formula	symmetry	case	method	remark	result
alpha-quartz SiO2	-	Ge_Si center, total spin moment of 0 μB in the 0 charge state and 1 μB in the -1 charge state	HISS	the same atoms are lower as another defect; this method missed its lab check	E(0/-1) - E_VBM 8.18 eV; E_CBM - E(0/-1) 0.79 eV
interstitial metal atom, Mo, in organosilicate low-k dielectric (SiCOH) with [CH3]/[Si] = 2/3	-	average of the lowest-energy sites of the cells	DD-PBE0 on r2SCAN geometries	not checked against measurements; the glass is a bond-switching model	E(+2/+1) - E_VBM 4.47 eV; E(+1/0) - E_VBM 6.01 eV
indium gallium zinc oxide (InGaZnO4)	P2/m	Zn_In center, cation-ordered model, 6-fold O-coordinated In site, mean neighbour distance 2.19 Å, spin moment 1 μB at charge 0 and 0 μB at charge -1, higher-energy local minimum at charge -1	r²SCAN	this method missed its lab check	E(0/-1) - E_VBM 0.22 eV; E_CBM - E(0/-1) 1.57 eV
trigonal Te	P3121	Na_i center	r2SCAN+rVV10 with HSE06 band edges + a hydrogenic model with r2SCAN's band mass	an unsure finite-size correction; a lower state may be missing; spin-orbit coupling matters here, and is left out; this method missed its lab check	E(+1/0) - E_VBM 0.61 eV; E_CBM - E(+1/0) 0.00 eV